Simulation summary

tetragonal As2Ga2InSb in I-4m2 / GGA-PBEsol / bulk modulus 58 GPa
monoclinic titanium trichloride in C2/c, free-standing 2D crystal, layer count 1 / r2SCAN+D3(BJ) / electron affinity 5.12 eV
(100) tetragonal Al2Mo2Ti surface in P4/mbm, thickness t = 6.7 Å / GGA-PBEsol / surface energy 2.78 J/m2
Heusler AlNbRu2, Si_Al center, sublattice concentration 1/8 / r2SCAN-L (remark: doubtful: it includes the strain energy of another functional's geometry) / substitution energy 0.76 eV